Calculated properties

HISS run on Cu on Si's site with added H near the interface of SiO2 on Si(001), 3.6 Å into the Si from interface 1 (remark: one site in one model; not checked against measurements) finished: passivation reaction energy (negative if exothermic) exchanging atoms with H2 molecules (Fermi level at mid-gap of Si) = -0.52 eV
r2SCAN on HSE06 geometries run on polar orthorhombic HfO2 in Pca2_1, W on the Hf site, charge -2, spin 1, about C1 symmetry, nucleus: Hf with 7 O at 2.04 to 2.30 Å and 1 W at 2.88 Å, 2.88 Å from the atom with the most spin (remark: this charge is never the stable one; the electron may be partly the host's own) finished: net spin on the atom (in its Voronoi cell) = -0.033 electrons
DFT (PBEsol) run on β-Si3N4(0001) with NH2 and NH coverages of 6.0 and 6.0 nm⁻², band of the scissor of NH2 bonded to Hf and Si (3 modes per cell) at the reacting site after the step N-HfCl3* + N2H4 → N-HfCl2(NHNH2)* + HCl (earlier: HfCl4 binds at N-H and loses Cl as HCl), 1.5 nm² cell (remark: such values missed their lab check in r2SCAN+rVV10; the product may have lower forms) finished: harmonic wavenumber (intensity-weighted mean) = 1493 cm-1
DFT (r2SCAN) run on amorphous ternary oxide containing indium and gallium in a mole ratio of 2 to 1, O atom (bonded to 2 In and 2 Ga; 3.51 Å from the defect) at an O vacancy (charge 0; the missing O was bonded to 4 In; nearest metals In at 1.8 Å, In at 1.9 Å, In at 2.4 Å, In at 2.5 Å and Ga at 3.5 Å) (remark: such values missed their lab check; a learned potential made the glass; the sign means little, as η is near 1) finished: quadrupole coupling C_Q of ¹⁷O = 2.93 MHz, field-gradient asymmetry η = 1
r2SCAN+rVV10//rev-vdW-DF2 run on CCCHO_ads on rhodium (100) (remark: the same calculation in rev-vdW-DF2 missed its lab check) finished: formation energy (against CH4(g), H2O(g) and H2(g)) = 3.74 eV
HSE06 on r2SCAN geometries run on amorphous ternary oxide containing indium and zinc in a mole ratio of 5 to 1, O atom (bonded to 3 In and 1 Zn; 3.03 Å from the defect) at an O vacancy holding one H (charge +1; as H on metal; the missing O was bonded to 2 In and 2 Zn; nearest metals Zn at 1.9 Å, In at 2.2 Å, In at 2.3 Å, Zn at 2.7 Å and In at 3.8 Å) (remark: such values missed their lab check; a learned potential made the glass) finished: quadrupole coupling C_Q of ¹⁷O = -1.97 MHz
hybrid DFT (HSE06) run on Ge_Hf point defect close to the interface of amorphous HfO2 on amorphous SiO2, 0.1 Å into the amorphous HfO2 from interface 2, at a site bonded to 7 O (remark: one site in one model; a metastable level; this method missed its lab check) finished: transition level above valence band of amorphous HfO2 (0/-1) = 3.61 eV, transition level below conduction band of amorphous HfO2 (0/-1) = 1.95 eV, transition level above valence band of amorphous SiO2 (0/-1) = 4.07 eV, transition level below conduction band of amorphous SiO2 (0/-1) = 3.40 eV
optB88-vdW//rev-vdW-DF2 run on surface reaction (CH3)3CNH2_ads → CH3C(CH2)(CH3)NH2_ads + H_ads on Ru(0001) with 5.9 × 10¹⁴ cm⁻² of preadsorbed CH3, 1.02 nm² cell (remark: the same calculation in rev-vdW-DF2 missed its lab check on clean surfaces' barriers) finished: activation barrier from the adsorbed reactant = 0.74 eV, energy of the transition state less that on the clean surface, both relative to the gas = 0.64 eV